Calculated properties

| compound | space group | system | observed | method | result |
|---|---|---|---|---|---|
| Sr2RuBiO6 | P4/mmm, #123 | - | - | DFT (PBEsol) | mass density 6.925 g/cm^3; average nearest-neighbour interatomic distance 2.168 Å; unit-cell parameter a 4.088 Å; lattice parameter c 8.339 Å; ⟨d⟩ from the Bi site to its 6 NNs 2.091 Å |
| In2B3N3P2 | Cm, #8 | - | - | r2SCAN meta-GGA | mass density 5.171 g/cm^3; average nearest-neighbour interatomic distance 1.760 Å; unit-cell parameter a 10.01 Å; unit-cell parameter b 3.243 Å; lattice parameter c 7.899 Å; conventional unit cell angle β 113.6 ° |
| Cu3PS4 | Pc | - | - | DFT (PBEsol) | mass density 4.150 g/cm^3; average nearest-neighbour interatomic distance 2.162 Å; unit-cell parameter a 5.962 Å; unit-cell parameter b 7.013 Å; lattice parameter c 6.707 Å; conventional unit cell angle β 93.21 ° |
| scheelite-type LuVO4 | I41/a | - | LuVO4 (zircon-type, I41/amd): density 6.266 g/cm³ (single crystal, 296 K, X-ray density, single-crystal X-ray diffraction) | DFT (PBEsol) | mass density 7.138 g/cm^3; average nearest-neighbour interatomic distance 1.822 Å; unit-cell parameter a 4.963 Å; lattice parameter c 10.95 Å; ⟨d⟩ from the Lu site to its 8 NNs 2.310 Å |
| ZrSnS4 | Imma, #74 | - | - | DFT (PBE) | mass density 3.825 g/cm^3; average nearest-neighbour interatomic distance 2.576 Å; unit-cell parameter a 7.395 Å; unit-cell parameter b 7.423 Å; lattice parameter c 10.70 Å; ⟨d⟩ from the Zr site to its 6 NNs 2.591 Å |
| Ba3Hf2SnO9 | P4/mmm, #123 | - | - | DFT (PBE) | mass density 7.729 g/cm^3; average nearest-neighbour interatomic distance 2.267 Å; unit-cell parameter a 4.203 Å; lattice parameter c 12.55 Å; ⟨d⟩ from the Hf site to its 5 NNs 2.099 Å |
| cubic BP | - | - | density 2.97 g/cm³ (cubic), a = 4.538 Å (zincblende, 298 K) | DFT (PBE) | mass density 2.951 g/cm^3; average nearest-neighbour interatomic distance 1.969 Å; unit-cell parameter a 4.547 Å; ⟨d⟩ from the B site to its 4 NNs 1.969 Å |
| FeNiBAs | Pm | at 6 GPa | - | DFT (PBEsol) | mass density 7.830 g/cm^3; average nearest-neighbour interatomic distance 2.093 Å; ⟨d⟩ from the As site to its 9 NNs 2.501 Å |